Calculated properties

Calculations on the gas-phase dissociation RhCp(CO)(NMe3)⁻ → Rh(CO)(NMe3)⁻ + Cp with ωB97M-V//ωB97X-D3(BJ) (remark: not checked against measurements) yield a fragmentation energy at 0 K of 2.62 eV.